formula  symmetry  case  functional  remark  result
Fe-Zn compound Fe<sub>3</sub>Zn<sub>5</sub>  Cmmm  -  r2SCAN  -  enthalpy of formation -0.01 eV/atom
eta-Hf<sub>3</sub>N<sub>2</sub>(01-15) surface  -  -  r2SCAN  -  vacuum work function 3.27 eV
calcium aluminum arsenide Ca<sub>5</sub>Al<sub>2</sub>As<sub>6</sub>  Pbam  (010) surface plane  r2SCAN+rVV10  -  surface formation energy 1.00 J m⁻²
CaSc2O4  Fd-3m  -  HSE06  -  lattice thermal conductivity along the most conductive direction at 300 K from the Boltzmann transport equation with HSE06 14.18 W/m-K
hafnium titanium nitride HfTi<sub>2</sub>N<sub>2</sub>  Immm  -  r2SCAN  -  modulus of elasticity in shear 141 GPa; elastic modulus 347 GPa
indium telluride InTe<sub>3</sub>  Cmcm  -  r2SCAN+rVV10  -  total magnetic moment per atom 0.00 μB per atom
Ag<sub>8</sub>GeS<sub>6</sub>(100) surface  Pna2<sub>1</sub>  -  r2SCAN  -  surface formation energy 0.29 J m⁻²
potassium sodium vanadium oxide KNa<sub>2</sub>VO<sub>4</sub>  I-42m  -  r2SCAN+rVV10  -  total magnetic moment per atom 0.00 μB per atom
lithium tin bromide LiSnBr<sub>3</sub>  R3c  -  HSE06  -  calculated direct gap E<sub>g</sub>^dir 3.99 eV
Th-Cu compound ThCu<sub>3</sub>  Cmcm  -  vdW-DF-cx  -  enthalpy of formation -0.17 eV/atom
lithium orthozirconate  Cmcm  -  r2SCAN  -  atomic volume 10.6 Å³ per atom
ZrGeSb  P4/nmm  -  r2SCAN+D4  -  highest Drude plasma frequency along any direction 5.24 eV; ρλ product 18.7 10⁻¹⁶ Ω m²; resistivity–mean free path product along the most favorable axis 13.8 10⁻¹⁶ Ω m²; worst-axis ρλ product 62.9 10⁻¹⁶ Ω m²
silver magnesium indium selenide AgMgInSe<sub>3</sub>  C222  -  r2SCAN  -  D<sub>calc</sub> 4.89 g cm⁻³; signed distance to the hull of all other phases (positive above) 13 meV atom⁻¹; energy of cohesion 3.26 eV/atom
scandium zirconium nitride Sc<sub>4</sub>ZrN<sub>4</sub>  I4/m  -  r2SCAN  -  line resistivity at 8 nm linewidth and 300 K (square cross-section, r2SCAN with any spin-orbit coupling correction) 47.7 μΩ-cm; Drude relaxation time at 300 K (r2SCAN, with any spin-orbit correction) 16.3 fs; electron-phonon resistivity at 77 K in the Ziman approximation 1.32 μΩ-cm; ω<sub>p</sub> (r2SCAN + SOC correction, if any) 3.33 eV; temperature coefficient of the phonon-limited resistivity at 300 K (r2SCAN, with any spin-orbit correction) 0.485 % per K; ratio of worst-direction to best-direction resistivity in r2SCAN, after any SOC correction 1.65
silver magnesium gallium selenide AgMgGaSe<sub>3</sub>  Cm  -  ensemble Monte Carlo (on r2SCAN's valleys corrected by HSE06)  -  drop in electron drift velocity from its peak to its value at twice the peak field 21 %; peak electron drift velocity 1.83 10⁷ cm/s; field required for 90% of maximum electron velocity 25 kV/cm; μ<sub>e</sub> along the field (Monte Carlo) 830 cm²/Vs; electric field at peak electron drift velocity 35 kV/cm; average carrier energy for electrons under a 100 kV/cm applied field 0.761 eV
hafnium copper antimonide Hf<sub>5</sub>CuSb<sub>3</sub>  P6<sub>3</sub>/mcm  -  r2SCAN  -  total magnetic moment per atom 0.00 μB per atom
barium calcium titanium oxide BaCaTi<sub>2</sub>O<sub>6</sub>  Amm2  -  r2SCAN  or more  effective hole mass m<sub>h</sub>* along the direction of largest mass 50 m₀
Aurivillius-phase Bi<sub>2</sub>W<sub>2</sub>O<sub>9</sub>  Pbcn  -  HSE06, with r2SCAN's spin-orbit correction  -  calculated photodiode band gap 3.49 eV
strontium hexaboride  Pm-3m  -  r2SCAN  -  B<sub>0</sub> 153 GPa
L10 FePt  P4/mmm  -  PBEsol  -  mean current spin polarization ⟨P⟩ (e-ph scattering only) 78 %; largest phonon-limited transport spin polarisation along any direction 80 %; magnitude of the mean phonon-limited current spin polarization 78 %; ρ<sub>el</sub>-ph (T = 300 K, lowest-resistivity direction) 3.66 μΩ-cm
titanium vanadium nitride TiV<sub>2</sub>N  P4/nmm  -  r2SCAN  -  maximum local magnetic moment 0.92 μ_B; saturation magnetization 0.00 T; magnitude of the spin polarisation P at the Fermi energy 0.00 %; energy advantage of parallel spin alignment over the best alternative arrangement -34 meV per magnetic atom
yttrium bismuth oxide Y<sub>6</sub>BiO<sub>12</sub>  R-3  -  r2SCAN, with independent particles  -  k (film, λ = 193 nm) 0.31; film n at 193 nm 2.67
GaOF  Pmn21  -  strained cells' stresses (r2SCAN)  -  longitudinal modulus M passed to AMSET 228 GPa
nickel beryllium silicide Ni<sub>4</sub>Be<sub>3</sub>Si  R-3m  -  r2SCAN  -  total magnetic moment per atom 0.00 μB per atom